clean Si(100)-p(2×2) surface with asymmetric dimers, surface Si atom (bonded to 3 Si, and to C of the adsorbate; 0.2 Å below the adsorbate-free surface's top heavy atom) beside reacted AlMe3 (split into C2H6Al (on Si) and CH3 (on Si)), coverage 0.85 per nm² / HSE06 ΔSCF on r²SCAN+rVV10 geometries (remark: its lab check passed, but had no case like this; other products may be lower) / E_B(Si 2p3/2) (adsorbate-free surface E_vac = 0, calibrated to one experimental line): 104.53 eV / binding energy offset of the silicon 2p3/2 photoemission peak from the substrate's own peak: 0.23 eV
a-SiO2 functionalized with OH at 4.1 groups/nm², surface Si atom (bonded to 4 O, and to N of the adsorbate; 1.4 Å below the adsorbate-free surface's top heavy atom) beside intact adsorbed Hf(NEtMe)4, coverage 0.69 per nm² / PBEsol ΔSCF on r²SCAN+rVV10 geometries (remark: its lab check passed, but had no case like this; one small patch, and a learned potential made the glass; the surface is metastable, as it has a lower form; at best metastable, as a reacted form is lower) / E_B(Si 2p3/2) (adsorbate-free surface E_vac = 0, calibrated to one experimental line): 108.27 eV / binding energy offset of the silicon 2p3/2 photoemission peak from the substrate's own peak: -0.32 eV